DFT results

We ran ωB97M-V//ωB97X-D3(BJ) on gaseous InMe2(CH2Ph) (name: (benzyl)dimethylindium) and found that its cation energy change on optimisation from the neutral molecule's geometry is -0.74 eV.
When gaseous Ru(CO)(PF3) (name: carbonyl(trifluorophosphine)ruthenium) is calculated with ωB97M-V//ωB97X-D3(BJ) (remark: a ground state's spin is unsure), the cation energy change on optimisation from the neutral molecule's geometry is -0.37 eV and the negative-ion energy change on relaxing from the neutral's geometry is -0.53 eV.
When gaseous BEtCl (name: chloro(ethyl)boron) is calculated with ωB97M-V//ωB97X-D3(BJ), the cation energy change on optimisation from the neutral molecule's geometry is -1.34 eV and the negative-ion energy change on relaxing from the neutral's geometry is -0.57 eV.
When gaseous Ta(SiH3)Cl4 (name: tetrachloro(silyl)tantalum) is calculated with ωB97M-V//ωB97X-D3(BJ), the ΔE for cation relaxation from the neutral equilibrium structure to a rearranged structure is -1.74 eV and the negative-ion energy change on relaxing from the neutral's geometry is -0.47 eV.